Calculated properties

* low-density a-InGaZnO4 (ρ = 5.53 g/cm³), Zn atom (bonded to 4 O; 2.47 Å from the defect) at an O vacancy holding one H (charge -1; as H on metal; the missing O was bonded to 1 In and 2 Zn; nearest metals Zn at 1.2 Å, In at 1.9 Å, Zn at 2.1 Å, Ga at 3.1 Å and Zn at 3.7 Å): r²SCAN (remark: such values missed their lab check; a learned potential made the glass; metals trap two of the electrons, and in HSE06 such forms are almost never as stable as charge +1; includes a lasting rearrangement of the glass) C_Q(⁶⁷Zn) 35.5 MHz, asymmetry ηQ of the quadrupole coupling tensor 0.63
* amorphous In-Zn-O with In:Zn = 1:2, Zn atom (bonded to 4 O at 1.91 to 2.07 Å), pristine structure from quench run 1: r²SCAN (remark: such values missed their lab check; a learned potential made the glass; the sign means little, as η is near 1) C_Q(⁶⁷Zn) 20.0 MHz, asymmetry ηQ of the quadrupole coupling tensor 0.99
* amorphous In-Zn-O with In:Zn = 1:3, Zn atom (bonded to 4 O at 1.91 to 2.07 Å), pristine structure from quench run 1: r2SCAN with semicore states (remark: such values missed their lab check; a learned potential made the glass) C_Q(⁶⁷Zn) 17.6 MHz
* non-crystalline In–Ga–Zn oxide with [In]:[Ga]:[Zn] = 1:1:4, Zn atom (bonded to 5 O; to 4 O without the defect; 2.57 Å from the defect) at interstitial H (charge +1; as a hydroxyl; nearest metals Zn at 2.3 Å, Zn at 2.4 Å, Zn at 2.5 Å, Zn at 2.6 Å and In at 2.7 Å): HSE06 on r2SCAN geometries (remark: such values missed their lab check; a learned potential made the glass) C_Q(⁶⁷Zn) 20.1 MHz
* non-crystalline In–Ga–Zn oxide with [In]:[Ga]:[Zn] = 1:3:6, Zn atom (bonded to 4 O; 2.40 Å from the defect) at interstitial H (charge +1; as a hydroxyl; nearest metals Zn at 2.4 Å, Zn at 2.5 Å, Zn at 2.6 Å, Zn at 2.8 Å and Zn at 2.9 Å): LAK on r2SCAN geometries (remark: such values missed their lab check; a learned potential made the glass; includes a lasting rearrangement of the glass) C_Q(⁶⁷Zn) 13.1 MHz
* amorphous In-Ga-Zn oxide (In:Ga:Zn = 1:1:2), Zn atom (bonded to 3 O; to 4 O without the defect; 1.61 Å from the defect) at an O vacancy (charge 0; the missing O was bonded to 1 Ga and 2 Zn; nearest metals Ga at 1.5 Å, Zn at 1.6 Å, Zn at 2.0 Å, Zn at 3.5 Å and Zn at 3.6 Å): HSE06 on r2SCAN geometries (remark: such values missed their lab check; a learned potential made the glass) C_Q(⁶⁷Zn) 18.9 MHz